1. monoclinic InGaAl6Sb8 (Cm, #8): BEEF-vdW CBM effective mass 0.05 mₑ
2. monoclinic ZrSnPtSeS5 (Cm, #8): rev-vdW-DF2 CBM effective mass 0.81 mₑ
3. Pb4GeSe5 (I4): r2SCAN CBM effective mass 0.25 mₑ
4. tetragonal In4Al4PNAs6 (I-42m, #121): TM CBM effective mass 0.07 mₑ
5. Tl2ReBr6 (C2/m), sheet, 1 layer: r2SCAN+rVV10 (remark: not the ground state) CBM effective mass 0.88 mₑ
6. monoclinic Ga5AlP4As2 (Cm, #8): PBEsol (remark: doubtful) CBM effective mass 0.13 mₑ
7. orthorhombic Cs2Pt2NiSe4 (Fmmm, #69): HLE16 CBM effective mass 2.39 mₑ
8. rhombohedral Cs4MgP2 (R-3m, #166): r2SCAN CBM effective mass 0.28 mₑ
9. orthorhombic CaMgZn2Se4 (Amm2, #38): MGGAC CBM effective mass 0.24 mₑ
10. monoclinic ordered WSe1.5Te0.5 (P2/m, #10), 2D form, number of layers: 2: LDA (remark: doubtful) CBM effective mass 0.51 mₑ
11. monoclinic RbNaMgO2 (C2/c, #15): LDA CBM effective mass 0.34 mₑ
12. monoclinic InGa5Te4S2 (Cm, #8), 2D form, number of layers: 2: HISS CBM effective mass 0.31 mₑ
13. monoclinic GaAl4P2Sb3 (Cm, #8): r2SCAN CBM effective mass 0.34 mₑ
14. trigonal RbCrSe2 (P-3m1, #164): rSCAN CBM effective mass 0.47 mₑ
15. tetragonal RbMgAgTe2 (I-4m2, #119): r2SCAN CBM effective mass 0.19 mₑ
16. Al4TeSeS2 (Cm): r2SCAN+D3(BJ) CBM effective mass 0.46 mₑ